Simulation summary

ordered Ge0.25Si0.75 in C2/m by BLYP -> computed bandgap 0.7 eV
CuAlTe2 in I-42d, +2.4% uniaxial strain along [110] by PW91 -> computed bandgap 0.9 eV [experimental value: unstrained CuAlTe2 (I-42d): band gap = 2.06 eV]
Sn2Fe3Mn3N2 in P-4m2 by PBE -> computed bandgap 0.0 eV
ordered Ga0.75Al0.25As in Pmm2 by HSE06@PBE -> computed bandgap 1.6 eV [experimental value: Ga0.75Al0.25As (alloy, F-43m): band gap = 1.81 eV (film, 300 K, direct, reflectivity)]